BaSrCeFeO6 (F-43m)
functional: DFT (PBEsol)
DOS within ~0.2 eV of EF: 0.483 states/eV per atom
spin polarization near the Fermi level: -100 %
largest on-site spin moment: 1.737 Bohr magnetons

Cd2Hg2SeTe3 (R-3m, no. 166)
functional: optB88-vdW
remark: doubtful
DOS within ~0.2 eV of EF: 0.538 states/eV per atom

Hf2N3Y (I4/mmm, no. 139)
functional: LAK
DOS within ~0.2 eV of EF: 0.229 states/eV per atom

CZr3 (P6322, no. 182)
functional: DFT (PBEsol)
remark: doubtful: the average over energy may be far from the value at the Fermi level itself, and can even change the other way
DOS within ~0.2 eV of EF: 0.960 states/eV per atom

CaSr3Pd (I4mm), on the lattice of BaSr3Pd
functional: hybrid DFT (HSE06)
DOS within ~0.2 eV of EF: 0.697 states/eV per atom

SSe2SnZn2 (Imm2, no. 44)
functional: optB88-vdW
DOS within ~0.2 eV of EF: 0.207 states/eV per atom

Ba2CaAu (Pmmn)
functional: DFT (PBEsol)
DOS within ~0.2 eV of EF: 1.099 states/eV per atom

Al4Ni2PtW (R3m, no. 160), +2.25% [11-20] uniaxial strain, lateral dimensions fixed
functional: r²SCAN+rVV10
DOS within ~0.2 eV of EF: 0.532 states/eV per atom
strain-induced change in total energy: 6.060 meV/atom
uniaxial stress σ (positive in tension): 6.330 GPa

Al3Ga2Mg3Pd (P-62m, no. 189)
functional: DFT (PBEsol)
remark: doubtful
DOS within ~0.2 eV of EF: 0.340 states/eV per atom

NbRuCo4 (F-43m), +1.5% biaxial strain in the (111) plane
functional: TM
DOS within ~0.2 eV of EF: 1.070 states/eV per atom
spin polarization near the Fermi level: -45.51 %
largest on-site spin moment: 1.603 Bohr magnetons

rock-salt indium(III) phosphide
functional: DFT (PBEsol)
DOS within ~0.2 eV of EF: 0.525 states/eV per atom
average band velocity magnitude at EF: 7.627 10⁵ m/s

lutetium monotelluride (P63/mmc, no. 194)
functional: SCAN
remark: doubtful
DOS within ~0.2 eV of EF: 0.372 states/eV per atom